r2SCAN+rVV10 predicts that a single Cu adatom on Ta(110) with 0.25 ML Mg substituted into the top layer (remark: the added element's arrangement is assumed) has a nearest-neighbour distance to Ta at the preferred adsorption site of 2.59 angstrom, a Δz from the clean surface's topmost atom, at the most stable binding site of 1.26 angstrom, a Bader charge in the most favourable adsorption site of -0.68 e and an abs(μ_spin) on the adatom (Hirshfeld, lowest site) of 0.00 μB.